Compound; Symmetry; System; Functional; Remark; Result
Zr5GeSb3; P63/mcm; -; r2SCAN; -; "Fermi velocity (RMS average) 3.58 10⁵ m/s; ωp,a 2.44 eV; plasma frequency along the b axis 2.44 eV; Drude plasma frequency for E ∥ c 3.27 eV"
Ag7 Al3 (11-1) surface; C2/m; -; r2SCAN; -; surface energy σ 1.06 J/m2
As2 S4 Sn3 Te2; R-3m; -; r²SCAN+rVV10; -; bulk elastic modulus 44 GPa
Ba2 Ca2 O1 Sb2; I4/mmm; -; HSE06; -; ΔEf -1.78 eV per atom
Bi1 Sb3 Te6; R3m; -; rev-vdW-DF2; -; net magnetization 0.00 Bohr magnetons per atom
InSnSb; P3m1; -; r²SCAN+rVV10; -; cell volume per atom 28.8 Å3/atom
BiSc3(BO3)4; R3; -; r2SCAN; -; "shear modulus of elasticity 57 GPa; tensile modulus 151 GPa"
Li2 Mg2 Sr1; R-3m; -; r2SCAN; -; cell volume per atom 26.9 Å3/atom
Si3 Sn1 Zr2; Pmmn; -; r2SCAN; -; cell volume per atom 18.6 Å3/atom
Hf3 O1 Zn1; Cmcm; -; r2SCAN; -; net magnetization 0.00 Bohr magnetons per atom
B4 Ta3 Zr1; Pmm2; -; r2SCAN; -; "shear modulus of elasticity 201 GPa; tensile modulus 481 GPa"
As4 Pb1 Si1 Zn2; I-4; -; strained cells' levels (r²SCAN, without spin-orbit coupling); -; electron deformation potential 3.8 eV
Lu2Ru2O7; Fd-3m; -; r2SCAN; without scattering by spins; "κL along a at 300 K (BTE, r2SCAN) 3.35 W m-1 K-1; b-axis lattice thermal conductivity at 300 K from the Boltzmann transport equation with r2SCAN 3.35 W m-1 K-1; c-axis lattice thermal conductivity at 300 K from the Boltzmann transport equation with r2SCAN 3.35 W m-1 K-1; isotopically pure average lattice thermal conductivity at 300 K (r2SCAN, BTE) 3.36 W m-1 K-1; maximum directional lattice thermal conductivity at 300 K from the Boltzmann transport equation with r2SCAN 3.35 W m-1 K-1"
Al2 Hf3 (212) surface; P4_2/mnm; -; r2SCAN; -; vacuum work function 4.05 eV
KSn4Se8; R-3m; -; r2SCAN; -; ΔEf -0.57 eV per atom
Zr2TcIn; P4/mmm; -; r2SCAN; -; "density 8.23 g/cc; decomposition energy (negative if stable) -8 meV/atom; cohesive energy 5.47 eV per atom; total density of states (TDOS) at EF 0.26 per eV per atom"
ScTi5N6; C2/m; -; r2SCAN; -; ΔEf -1.98 eV per atom
ZrHSe; Cm; -; r²SCAN+rVV10; -; cell volume per atom 14.9 Å3/atom
Sc3InO2; Pmmn; -; r2SCAN; -; calculated band gap 0.00 eV
alpha-BaCaAlF7; -; -; r2SCAN; -; bulk elastic modulus 69 GPa
F2 O8 P2 Sr1 V2; P1; -; r²SCAN+U; -; "MFP above which phonons contribute half of κL at 300 K from the Boltzmann transport equation with r²SCAN+U 21.9 nm; four-phonon contribution to the total scattering rate of heat-carrying phonons at 300 K (BTE, r2SCAN+U) 7.4 %"
Ag1 Al2 Sc1 (001) surface; Pnma; -; r2SCAN; -; surface energy σ 1.46 J/m2
Ho1 Pt1 (101) surface; Pnma; -; r2SCAN; -; vacuum work function 2.75 eV
Cs2 I2 K2 O1; I4/mmm; -; r2SCAN; -; electronic dielectric permittivity εel (r2SCAN meta-GGA) 2.87
Bi1 Ga2 Sb1 (116) surface; I-42d; -; PBEsol; -; surface energy σ 0.51 J/m2
La1 Se6 Y3; P2_1/m; -; r²SCAN+rVV10; -; maximum directional lattice thermal conductivity at 300 K from the Boltzmann transport equation with r2SCAN 3.50 W m-1 K-1
BaSrNb2O6; P4/mmm; element: O; r2SCAN; -; avg. screening shift (O 1s) 0.64 eV
Se2 Te1 Zn3; Cc; -; r²SCAN+rVV10; -; "shear modulus of elasticity 28 GPa; tensile modulus 73 GPa"
Hf2O; Pnnm; -; r2SCAN; -; "current spin polarization P (majority minus minority) 0.00 %; smallest principal value of the plasma frequency tensor 2.47 eV; largest principal value of the plasma frequency tensor 3.69 eV; ρλ product 25.5 10⁻¹⁶ Ω m²; ρλ along the best axis 19.4 10⁻¹⁶ Ω m²; ρλ along the worst axis 39.4 10⁻¹⁶ Ω m²"
Cs1 S3 Ta1; P6_3mc; -; HSE06; -; calculated band gap 1.06 eV
MgHgZn2Se4; I-4; temperature: 300; r2SCAN; -; c-axis lattice thermal conductivity at 300 K from the Boltzmann transport equation with r2SCAN 2.16 W m-1 K-1
As4 Ga4 Hg1 S1; Cm; temperature: 300; r2SCAN; -; "maximum directional lattice thermal conductivity at 300 K from the Boltzmann transport equation with r2SCAN 5.83 W m-1 K-1; isotopically pure average lattice thermal conductivity at 300 K (r2SCAN, BTE) 4.18 W m-1 K-1; fractional four-phonon contribution to the inverse lifetime of heat-carrying phonons at 300 K from Boltzmann transport theory at the r2SCAN level 20.0 %; phonon MFP at 50% of cumulative κL at 300 K from the Boltzmann transport equation with r2SCAN 26.3 nm; κL along a at 300 K (BTE, r2SCAN) 3.55 W m-1 K-1; b-axis lattice thermal conductivity at 300 K from the Boltzmann transport equation with r2SCAN 5.83 W m-1 K-1"